ωB97M-V/SMD//B3LYP-D4 with no outer waters run on [YBr(H2O)7]2+ in water, tetragonal antiprism in the singlet state finished: Wiberg bond order from Y to Br = 0.57, lowest Wiberg bond order from Y to water = 0.30, highest Wiberg bond order from Y to water = 0.32